Task: estimate the DFT (LDA) result for PtAg<sub>3</sub> in Pm-3m (+1.2% shear strain between [001] and [110]).
Answer: density of states within about 0.2 eV of the Fermi level 0.292 states/eV per atom and mean Fermi velocity 8.293 10⁵ m/s

Task: estimate the TM result for Pt<sub>7</sub>Pd in Fm-3m (+2.25% biaxial strain in the (001) plane, other dimensions held).
Answer: density of states within about 0.2 eV of the Fermi level 1.965 states/eV per atom, energy relative to the unstrained cell 26.03 meV/atom and mean in-plane stress, positive in tension 11.44 GPa